DFT results

Calculations on CuPdO2 [P2/m] with r2SCAN+U yield a mass density of 7.17 g/cm3.

With r2SCAN+rVV10, we obtain for Mn9Te2Cl16 [Pnnm] an average volume per atom of 22.5 Å^3/atom.

With DFT (r2SCAN), we obtain for GaZrO4 [P2_1/c] an enthalpy of formation of -2.58 eV atom⁻¹.

Calculations on Fe6NiRh4Ga [I-4m2] with DFT (r2SCAN) yield an average volume per atom of 12.8 Å^3/atom.